ordered Mg0.5Cd0.5ZrNi2In (space group Amm2); PET-OMat-S (machine-learned potential) (remark: doubtful: the cell and its end members may not have kept one structure); enthalpy of mixing ΔH_mix from the Cmmm end members MgZrNi2In and CdZrNi2In -0.837 meV per atom